First-principles data

We ran DFT (r2SCAN) on Sc₂InSn₂ (P4/mbm) and found that its DOS at EF with SOC is 0.62 per eV per atom.

When Ta₂Ni₉Sn (P4/mmm) is calculated with DFT (r2SCAN), the DOS at EF with SOC is 0.48 per eV per atom.

We ran DFT (r2SCAN) on Ti₂AuN (Cmcm) and found that its DOS at EF with SOC is 0.36 per eV per atom.

When Zr5Pt (Cmmm) is calculated with DFT (r2SCAN), the DOS at EF with SOC is 0.86 per eV per atom and the E_coh with spin-orbit coupling is 5.85 eV/atom.

When Hf₂Ru₃In (P4/mmm) is calculated with DFT (r2SCAN), the DOS at EF with SOC is 0.36 per eV per atom.

When Y₅Sn₃Ge (P6₃/mcm) is calculated with DFT (r2SCAN), the DOS at EF with SOC is 0.49 per eV per atom.

We ran DFT (r2SCAN) on PtCu₂ (C2/m) and found that its DOS at EF with SOC is 0.44 per eV per atom and its E_coh with spin-orbit coupling is 4.45 eV/atom.

When NbW₃Mo₄ (Pmmm) is calculated with DFT (r2SCAN), the DOS at EF with SOC is 0.44 per eV per atom.